formula, symmetry, theory, remark, excess enthalpy over a mechanical mixture of F-43m GaAs and F-43m BAs [meV per atom]
GaBAs2, P-4m2, PET-OMat-S (machine-learned potential), doubtful: the cell and its end members may not have kept one structure, 182.7
Ga3BAs4, P-43m, PBE+D4, -, 109.6